Computed values

At the HSE06 at r2SCAN's lattice level, a H–vacancy defect pair (H_i–v_N) in sinoite (N2OSi2) (charge -2, C1 symmetry, local vibrational mode: the only one, mainly a stretch of Si-H) shows a harmonic frequency of 1790 cm⁻¹.
According to r2SCAN+rVV10, a loss peak (mostly the N-H stretch of weakly hydrogen-bonded NH bonded to two Si) in the infrared difference spectrum (after less before, reacting groups only, field normal to the surface, 20 cm-1 line width) of the step N-H* + SiH2I2 → N-SiH2I* + HI on β-Si3N4(0001) with 6.0 NH2 and 6.0 NH per nm² (1.5 nm² cell) (remark: such values missed their lab check in r2SCAN+rVV10; the product may have lower forms) has a harmonic vibrational frequency of 3395 cm⁻¹.
At the HSE06 at r2SCAN's lattice level, Ge on La's site next to N on O's site in hexagonal La2O3 in P-3m1 (charge +2, at a 4-fold site of O, C1 symmetry, local vibrational mode: the highest of 3 found about its light atoms, an asymmetric O-N-Ge stretch) (remark: its lab check passed, but had no case like this; further local modes may be missing) shows a harmonic frequency of 857 cm⁻¹.
At the r2SCAN+rVV10 level, a gain peak (mostly the Ga-H stretch of GaH bonded to three N) in the infrared difference spectrum (after less before, reacting groups only, field normal to the surface, 20 cm-1 line width) of the step H2(g) → H* + H* (at an adatom and the nearest rest atom (bare Ga and bare Ga)) on clean GaN(0001)-2×2 with Ga adatoms (1.0 nm² per periodic cell) (remark: the product may have lower forms) shows a harmonic vibrational frequency of 1970 cm⁻¹.
At the DFT (PBEsol) level, the band of the rock of CH3 bonded to C (mixed with the twist of CH2 bonded to C and Zn; the higher in wavenumber of 2 such; one mode per cell) at the reacting site after the step O-H* + ZnEt2 → O-ZnEt* + C2H6 on hydroxylated monoclinic HfO2(-111), with 2.3 terminal OH and 2.3 bridging OH per nm² (1.3 nm² cell) (remark: such values missed their lab check in r2SCAN+rVV10; the product may have lower forms) shows a harmonic vibrational frequency of 1197 cm⁻¹.
According to PBEsol at r2SCAN's lattice, P on Si's site next to interstitial F in α-quartz SiO2 in P3221 (charge +1, C1 symmetry, local vibrational mode: the only one, mainly a stretch of O-P) (remark: its lab check passed, but had no case like this; may lie within the host's longitudinal optical band) has a harmonic frequency of 1220 cm⁻¹.
At the r2SCAN+rVV10 level, a loss peak (mostly the symmetric N-H stretch of NH2 bonded to Si) in the infrared difference spectrum (after less before, reacting groups only, field normal to the surface, 20 cm-1 line width) of the step N-H* + HfCl4 → N-HfCl3* + HCl on silicon (100)-(2×1) surface with one NH2 group and one hydrogen atom per dimer and the groups lined up on one side of the row (1.2 nm² per periodic cell) (remark: the product may have lower forms) shows a harmonic vibrational frequency of 3477 cm⁻¹.
According to PBEsol at r2SCAN's lattice, an O–Zr defect pair (O_i–Zr_In) in c-In2O3 (charge +1, C1 symmetry, local vibrational mode: the 2nd highest of 2, an asymmetric Zr-O-In stretch) (remark: its lab check passed, but had no case like this; may lie within the host's longitudinal optical band) has a harmonic frequency of 643 cm⁻¹.